First-principles data

crystal; system; theory; average distance between the defect B atom and 4 neighboring N atoms [Å]
β-Si3N4; substitutional boron on the silicon site (B_Si), Cs geometry, charge q = -1; RPBE at r2SCAN's lattice; 1.611